First-principles data

* Zn5GaAl6 in C2/m: r2SCAN Zn 3d PDOS per atom integrated over occupied states 9.9, E$_{F}$-referenced center of mass of the occupied Zn 3d partial DOS -7.99 eV, Ga 4s PDOS per atom integrated over occupied states 1.3, E$_{F}$-referenced center of mass of the occupied Ga 4s partial DOS -6.17 eV, Ga 4p PDOS per atom integrated over occupied states 2.6, E$_{F}$-referenced center of mass of the occupied Ga 4p partial DOS -4.33 eV